Computed values

1. LaMgNi<sub>2</sub>Si<sub>2</sub> in C2/m, no. 12, Zn<sub>Ni</sub>, 1 in 8: hybrid DFT (HSE06) electronic density of states near the Fermi level (within about 0.4 eV) 0.428 states/eV per atom
2. Sr2BN2F in Pnma, S substituting for N (6-fold site), 1 in 16: hybrid DFT (HSE06) unit cell dimension a 9.929 angstrom, unit-cell edge length b 3.938 angstrom, unit cell dimension c 10.36 angstrom, average distance from the dopant site to its nearest neighbor 1.907 angstrom, volume change per atom 2.764 %
3. (110) N<sub>2</sub>ScY surface in I4<sub>1</sub>/amd, no. 141, 16.6 Å film: hybrid DFT (HSE06) EA 2.20 eV
4. Mo<sub>3</sub>Se<sub>4</sub>Te<sub>4</sub>W in Cm, no. 8, nanosheet, 1 layer: rVV10 (remark: doubtful) EA 4.34 eV
5. orthorhombic palladium diselenide, Zr<sub>Pd</sub>, 1 in 8: DFT-PBEsol (remark: doubtful: it includes the strain energy of another functional's geometry) substitution energy E<sub>sub</sub> -1.57 eV
6. Sn2Ge5C in Pm, neutral Sn vacancy (next to 2 C), 32-atom cell: DFT-PBEsol electronic density of states near the Fermi level (within about 0.4 eV) 0.266 states/eV per atom
7. Sr2ScSbO6 in C2/m, neutral Li interstitial, 30-atom cell: DFT (r2SCAN) maximum change in position of a host atom 0.430 angstrom
8. La2AgIr3Ge4 in C222, neutral Ge-on-Ir antisite (4-fold site), 30-atom cell: vdW-DF-C09 electronic density of states near the Fermi level (within about 0.4 eV) 0.529 states/eV per atom
9. CrIr2Rh in P4/mmm, neutral Rh vacancy, 32-atom cell: r2SCAN+rVV10 electronic density of states near the Fermi level (within about 0.4 eV) 0.866 states/eV per atom, spin polarization P close to the Fermi level 25.84 %, highest spin moment of any atom 2.540 Bohr magnetons
10. K<sub>2</sub>PtSe<sub>2</sub> in C2/m, no. 12: DFT-PBEsol volume per atom 26.5 Å³ per atom
11. ClF<sub>3</sub>Sn<sub>2</sub> in P2<sub>1</sub>3, no. 198, Se<sub>Cl</sub>, 1 in 4: DFT (LDA) (remark: doubtful) net spin magnetic moment per cell 0.250 Bohr magnetons, highest spin moment of any atom 0.078 Bohr magnetons
12. BaO<sub>8</sub>S<sub>2</sub>Sr in P-3m1, no. 164, La<sub>Sr</sub>, 16.7% La: DFT-PBEsol (remark: doubtful: the moment doesn't fit the electron count, so bands are partly filled on this k-mesh) net spin magnetic moment per cell 0.778 Bohr magnetons, highest spin moment of any atom 0.181 Bohr magnetons
13. CaMo<sub>2</sub>O<sub>4</sub> in Cmcm, no. 63, O<sub>i</sub><sup>×</sup>, 42-atom cell, from the pure elements: OFR2 (remark: doubtful: it includes the strain energy of another functional's geometry) formation energy -1.32 eV
14. Cl<sub>5</sub>Fr<sub>2</sub>STa in I4mm, no. 107, Se<sub>Cl</sub> (site 1 of 2), 1 in 20: DFT (r2SCAN) theoretical largest energy gap near the Fermi level 1.400 eV, theoretical gap between the highest occupied and lowest unoccupied levels 0.000 eV
15. Ga4Se3S in Pmn21, neutral Ga vacancy (site 4 of 4), 32-atom cell: HSE06+D3(BJ) theoretical gap between the highest occupied and lowest unoccupied levels 0.000 eV
16. (110) aluminum arsenide surface, 10.0 Å film: SCAN EA 4.47 eV [experiment: AlAs (zincblende, F-43m): electron affinity 3.5 eV (298 K)]